r2SCAN+rVV10 predicts that La-doped wurtzite GaN with La on 8.33% of cation sites ((0001) epitaxial film, 0% biaxial strain, alloy modeled by one Ga44La4N48 SQS) has a density of 6.197 g cm⁻³, an effective frequency of polar phonons polarized perpendicular to c of 502 cm⁻¹ and an effective polar optical phonon frequency parallel to the c axis of 475 cm⁻¹. rev-vdW-DF2 gives solid Zn(C8H11N2)(Et) (C8H11N2 has SMILES CC(C)N=Cc1ccc[n-]1) (4 formula units per primitive cell of the P21/c molecular crystal) a density of 1.422 g cm⁻³ and a lattice parameter along the unique axis of 8.115 angstrom. DFT-PBEsol gives randomly distributed Al_Ta substitutional defects in TaN in P-6m2, hexagonal (2.9 defects per 100 lattice sites, i.e. 6% of the Ta sublattice) a density of 14.6 g cm⁻³ and a volume change relative to the perfect crystal with the same number of lattice sites (uncertainty at least 0.5 percentage points) of -0.6 %. DFT-PBEsol predicts that randomly placed Ge atoms on Si sites in CoSi in P213 (12.0 per 100 lattice sites, or 24% of the Si sites) has a density of 7.45 g cm⁻³ and a volume change relative to the perfect crystal with the same number of lattice sites (uncertainty at least 0.5 percentage points) of 3.2 %.